DFT results

amorphous SiO2 with 4.1 OH per nm², etch step (*O)Si(OH)3 + H3PO4(g) → *OH + Si(OH)3(OPO(OH)2)(g) (H3PO4 breaking the last Si-O back bond; once the site has reacted with 2 H2O), at the Si that starts bonded to O at 1.61, O at 1.61, O at 1.63 and O at 1.65 Å, whose 1.63 Å bond breaks, 1.45 nm² cell by r2SCAN+rVV10 (remark: one patch of a glass that a learned potential made; one site of one small amorphous model; the surface is metastable, as it has a lower form; charges from the smooth valence density) => q_Bader(reacting Si) at the TS 3.22 e, q_Bader(reacting H) at the TS 0.68 e